Task: estimate the HISS result for triclinic ordered WSe1.25S0.25Te0.5 (P1, #1) (remark: doubtful: it includes the strain energy of another functional's geometry).
Answer: energy of mixing ΔE_mix (reference states: W2S3Te and W2Se3Te, both in space group Cm) 3.355 meV atom⁻¹